Q: What does GGA-PBEsol give for ordered Ta₀.₂₅Nb₀.₇₅P₂ (P1, #1) ((001) biaxial strain, ε∥ = +3.6%, ε⊥ = 0)?
A: The strain energy Es is 46.28 meV atom⁻¹ and the mean biaxial stress (tension positive) is 12.23 GPa.